First-principles data

The reaction Mo(MeCp)(CO)2(NO) → O* + C8H7MoNO2* (Mo(MeCp)(CO)2(NO) = dicarbonyl(methylcyclopentadienyl)(nitrosyl)molybdenum) at a full inhibitor layer of aniline (bound by aniline → C6H6N* + ½ H2; 2.6 per nm²) on clean Mo(110) (slab cell with a surface area of 1.54 nm²) was studied in r2SCAN+rVV10 (remark: other bonds change too; the inhibitors move aside, over an unknown barrier), where its N–O distance of the forming or breaking bond in the activated complex equals 1.64 angstrom, its N–Mo distance of the forming or breaking bond in the activated complex equals 1.98 angstrom and its O–Mo distance of the forming or breaking bond in the activated complex equals 2.14 angstrom.